Simulation summary

- aqueous half-reaction [Sn(H2PO4)(OH)3(H2O)2] + 2 e⁻ ⇌ [Sn(HPO4)(OH)2]²⁻ + 3 H2O, ligand, in any protonation state: phosphate: ωB97M-V/SMD//B3LYP-D4 with no outer waters and a literature proton hydration energy (remark: this method missed its lab check; the method's mean absolute error on like measurements is 0.49 V) E°_red (vs. SHE) 0.04 V
- germanium (Fd-3m, no. 227), ordered alloy formed by replacing 1 out of every 2 Ge atoms with Si, neutral GeSi supercell, space group F-43m, (111)[11-2] shear, all other stress components relaxed: r²SCAN (remark: on a k-mesh that may miss the band edges) theoretical band gap at 0% shear strain (highest occupied to lowest unoccupied level, zero if the dopant adds carriers) 0.78 eV, theoretical band gap at 1.4% shear strain (highest occupied to lowest unoccupied level, zero if the dopant adds carriers) 0.65 eV, theoretical band gap at 3.5% shear strain (highest occupied to lowest unoccupied level, zero if the dopant adds carriers) 0.44 eV, theoretical band gap at 7% shear strain (highest occupied to lowest unoccupied level, zero if the dopant adds carriers) 0.10 eV, theoretical band gap at 10.5% shear strain (highest occupied to lowest unoccupied level, zero if the dopant adds carriers) 0.00 eV, theoretical band gap at 14% shear strain (highest occupied to lowest unoccupied level, zero if the dopant adds carriers) 0.00 eV
- (100)-oriented Si0.5Ge0.5 with a 2×1 surface whose dimer atoms each carry one H, etch step (*Si)GeH3 + *Si-H → *Si + *Si + GeH4(g) (GeH4 leaving, with a neighbour's H; once the site has reacted with 2 H2), initial d(Ge-H) = 1.53, 1.53, 1.54 Å and d(Ge-Si) = 2.39 Å at the reacting Ge, 2.39 Å bond broken, cell area 1.22 nm²: rev-vdW-DF2//r²SCAN+rVV10 (remark: not checked against measurements; may include the relief of strain in an etched pit; one random arrangement of the alloy) reaction energy (to the adsorbed products, before desorption) 1.35 eV
- a-SiO2 with an OH site density of 4.1 sites/nm², HfCl4 adsorbed on a full inhibitor layer of acetic acid (bound by AcOH + OH* → C2H3O2* + H2O; 3.4 per nm²), less one molecule per cell,, 1.45 nm² surface unit cell, gas-phase pressure of 10 Pa: transition-state theory on HSE06-D3(BJ)//r²SCAN+rVV10 (remark: not checked against measurements; one patch of a glass that a learned potential made; the slab has a lower form; with estimated vibrations) base-10 logarithm of the equilibrium fractional coverage of the intact adsorbate at 250 °C, without reactions -1.7
- abstraction ZrF4(g) + CH3(g) → ZrF3(g) + CH3F(g): ωB97X-D3(BJ) R_Zr–F (reacting bond in reactant 1) 1.90 Å, Zr–F Mayer bond order in the first reactant (reacting bond) 0.92, Hirshfeld charge of Zr in the first reactant 1.06 e
- antipolar orthorhombic (Pbca) Hf0.5Zr0.5O2 doped with 6.25 cat.% La, charge-compensated by oxygen vacancies on 1.56% of the O sites, εxx = εyy = +3% referred to the polar phase's (111) plane, this phase's own lowest-energy orientation, one SQS realization, Hf15Zr15La2O63: PBEsol (remark: not checked against measurements) ΔE vs. polar Pca21 film -10.6 meV per formula unit
- InSb (F-43m), extrinsic stacking fault on (111), repeated every 49 Å: HSE06 on r²SCAN geometries (remark: the cell has little or no gap) theoretical band gap of the perfect crystal 0.251 eV
- rutile-type TiO2, film with -0.5% biaxial strain in the (111) plane, C2/m symmetry, ideal rutile frame with a ≤ b, single-domain state at constant strain and 0 K: r²SCAN+rVV10 with PBEsol's Born charges and ε∞ (remark: this method missed its lab check; functionals disagree over twofold along one direction; undoped rutile TiO2 comes out much too soft) smallest eigenvalue of the static dielectric tensor 190, middle eigenvalue of the static dielectric tensor 252, maximum principal static relative permittivity 369
- O-precovered Ru(0001) (0.25 ML, hcp sites, 2×2), C atom (in C8H13Pt; bonded to 3 C and Pt) of the adsorbed product of the step Pt(MeCp)Me3 → Pt(MeCp)Me2* + Me*, surface concentration Γ = 0.99 nm⁻²: PBEsol ΔSCF on r²SCAN+rVV10 geometries (remark: not checked against measurements; the product may have lower forms) core-level C 1s binding-energy shift (relative to C bonded to 3 C and Pt in gaseous Pt(MeCp)Me3, after adding the adsorbate-free surface's work function) -0.45 eV
- Pt(001)/P4mm-BaTiO3(001)/Pt(001) junction in short circuit, 17 cation planes thick, ending in BaO, at -3% biaxial strain, fcc Pt strained to fit the film, single domain: r²SCAN+rVV10 (remark: not checked against measurements; an interface reacted) polarisation along the film normal at mid-thickness as a proportion of its bulk value 104 %
- isolated Rh⁰–Bi⁰ atom pair, unrestricted formalism, lowest electronic state obtained: scalar-relativistic r²SCAN ⟨S²⟩ at 0.9 Å 2.01, ⟨S²⟩ at 1 Å 2.01, ⟨S²⟩ at 1.1 Å 2.01, ⟨S²⟩ at 1.2 Å 2.02, ⟨S²⟩ at 1.3 Å 2.08, ⟨S²⟩ at 1.4 Å 2.09
- *TaBr4 → *TaBr3 + *Br on Al3Ta(110) (Al-terminated): rev-vdW-DF2 (remark: this method missed its lab check) barrier height from the adsorbed reactant to the transition state 0.35 eV
- displacement of one H2O from aqueous [Fe(H2O)6]³⁺ by I⁻ to form [FeI(H2O)5]²⁺: ωB97M-V/SMD//B3LYP-D4 with 12 explicit outer waters (remark: this method missed its lab check; the method's mean absolute error on like measurements is 1.8 log units) log K for binding at 25 °C -3.3, standard Gibbs free energy change for the reaction at 25 °C 18.6 kJ mol⁻¹
- *CH2 → *CH + *H on RuAl(100) (Al-terminated): optB88-vdW//rev-vdW-DF2 (remark: the same calculation in rev-vdW-DF2 missed its lab check) barrier height from the adsorbed reactant to the transition state 1.54 eV
- the reaction HI* → H* + I* on Si-terminated HfSi(210) (axes b < c < a): rev-vdW-DF2 (remark: not checked against measurements) reaction energy at infinite separation of the adsorbed species -1.31 eV
- m-hafnium dioxide, vacancy–Al defect pair (Vac_O–Al_Hf), charge +2, spin 1/2, on the O site with 3 Hf at a mean 2.08 Å, about C1 symmetry, nucleus: Al with 5 O at 1.85 to 1.91 Å, part of the defect, 1.86 Å from the atom with the most spin: HSE06 (remark: the isotropic part lacks core polarization) principal ²⁷Al hyperfine coupling of smallest magnitude -26.2 MHz, ²⁷Al principal hyperfine constant Aii (middle in magnitude) -29.6 MHz, principal ²⁷Al hyperfine coupling of largest magnitude -30.3 MHz